First-principles data

* hydroxylated (010) surface of β-Ga$_{2}$O$_{3}$ with OH densities of 5.8 nm⁻² (terminal) and 5.8 nm⁻² (bridging), surface O atom (bonded to H and Ga, and to Al of the adsorbate; 0.1 Å below the adsorbate-free surface's top heavy atom; one of 2 alike) beside the adsorbed product of the step O-H* + AlCl3 → O-AlCl2* + HCl, coverage 0.73 per nm²: PBEsol ΔSCF on r2SCAN+rVV10 geometries (remark: its lab check passed, but had no case like this; the product may have lower forms) core-level O 1s binding energy (from the vacuum level of the adsorbate-free surface, calibrated to one measured line) 537.56 eV, core-level O 1s binding-energy shift (relative to the substrate's own line) 1.79 eV
* chromium silicide (CrSi$_{2}$) (P6$_{2}$22), C40 structure, in shear on (11-21) along [1-100], other stresses relaxed: DFT-r2SCAN volume change (at 21% shear strain) 3.9 %, volume change (at 24.5% shear strain) 5.3 %, volume change (at 28% shear strain) 7.5 %
* α-cristobalite SiO$_{2}$(101) with single silanols (one OH per surface Si) at 4.9 per nm², reaction O-SbCl2* + Se(SiMe3)2 → O-SbCl(Se(SiMe3))* + SiMe3Cl (ligand swap with a co-reactant; following O-H* + SbCl3 → O-SbCl2* + HCl; the grafted Sb is bonded to one O of the surface), 1.63 nm² cell: r2SCAN+rVV10 (remark: not checked against measurements) adsorption energy before reaction (negative if bound) -1.03 eV, reaction energy (from the separated reactants to the separated products) -0.68 eV, reaction energy (from the separated reactants to the adsorbed products, before desorption) -0.84 eV, desorption energy of the gaseous product 0.17 eV
* O-site F dopant in amorphous InGaZnO (In/Ga/Zn = 3/1/1), at an O site originally bonded to Zn at 2.07 Å, In at 2.12 Å, In at 2.16 Å, In at 2.22 Å: DFT-r2SCAN (remark: a learned potential made the glass; not checked against measurements; one site in one model) Fermi level, counted upwards from the conduction band minimum, at which the ion takes two electrons and parts into a neutral O vacancy and a distant ion (charge +1) 0.82 eV
* the gas-phase ligand exchange TaH3I2 + AlH3 → TaH4I + AlH2I: collision-limit rate theory on ωB97M-V//ωB97X-D3(BJ) (remark: not checked against measurements; no saddle was found, and the real rate may be far lower; one step's saddle wasn't found in DFT; the pair may be trapped as a complex) log10 of an upper bound on the reaction probability per collision (100 °C, high-pressure limit) -4.2, log10 of an upper bound on the reaction probability per collision (200 °C, high-pressure limit) -3.2, log10 of an upper bound on the reaction probability per collision (300 °C, high-pressure limit) -2.5, log10 of an upper bound on the reaction probability per collision (400 °C, high-pressure limit) -2.0
* clean monoclinic HfO$_{2}$($\bar{1}$11) surface, one impact of a neutral 25 eV O atom, incident along the normal, on a line that passes 0.80 Å from O 1.2 Å below the top and 1.59 Å from Hf 1.2 Å below the top, slab at 0 K: RPBE on r2SCAN geometries (remark: not checked against measurements; one trajectory, not a mean) lasting energy change (of the relaxed slab holding the O and whatever left it, at rest, over the untouched slab and the free projectile) -1.48 eV
* amorphous Ga-Zn oxide (Ga:Zn = 1:5), Zn atom (bonded to 4 O at 1.90 to 2.00 Å), defect-free, quenched sample 3: DFT-r2SCAN (remark: such values missed their lab check; a learned potential made the glass) quadrupole coupling C_Q of ⁶⁷Zn -18.5 MHz, field-gradient asymmetry η 0.40
* Hf$_{0.75}$Zr$_{0.25}$O$_{2}$:Sr (Pca2₁, 3.12% cation-site substitution, 1.56% of O sites vacant for charge balance), stress-free, one quasi-random Hf23Zr8SrO63 cell, uniform polarization reversal with the polar and spacer layers swapping roles: DFT-r2SCAN (remark: the same calculation in r2SCAN+rVV10 missed its lab check; another path to the same state is lower; real films switch at far lower fields) intrinsic coercive field from the path's steepest slope (forward) 13.0 MV/cm, intrinsic coercive field from the path's steepest slope (backward) 12.1 MV/cm
* hydroxylated α-Al2O3(0001), with 15.3 bridging OH per nm², band of the O-H stretch of weakly hydrogen-bonded OH bonded to two Al (the lower in wavenumber of 2 such; 2 modes per cell) at the reacting site after the step Ru(chd)(CO)3 → Ru(chd)(CO)2* + CO (chd = 1,3-cyclohexadiene), 1.4 nm² cell: DFT-PBEsol (remark: the product may have lower forms) mean length of the stretching bonds 0.976 Å
* zinc telluride (ZnTe) (F$\bar{4}$3m), Cl$_\text{Te}$ defect, net spin 1 μB at charge 0 and 0 μB at charge -1: HISS (remark: one charge is never the lowest (negative U); such values missed their lab check) vertical photoionization energy (electron release from charge -1) 1.84 eV, vertical emission energy if radiative (hole capture at charge -1) 0.78 eV
* rutile TiO$_{2}$ codoped with 1 La_Ti and 1 P_Ti per 16 f.u., lowest arrangement found, stress-free, space group P1: HSE06 on r2SCAN+rVV10 geometries (remark: not checked against measurements; the rutile cell is partly reconstructed; the rutile cell can't hold a distortion that may lower it) theoretical band gap 3.7 eV
* amorphous InGaO_x (In/Ga = 2/1), H atom (neighbours In at 1.73 Å (which has 4 O); nearest O at 2.26 and 2.67 Å; H at 1.287 Å) at two interstitial H from a split H2 (charge 0; as one H on metal and a hydroxyl; the metals nearest to either H are In at 1.7 Å, Ga at 2.5 Å, In at 2.7 Å, In at 2.8 Å and In at 3.0 Å): HSE06 on r2SCAN geometries (remark: such values missed their lab check, which had only other elements; a learned potential made the glass) quadrupole coupling C_Q of ²H 0.071 MHz, field-gradient asymmetry η 0.24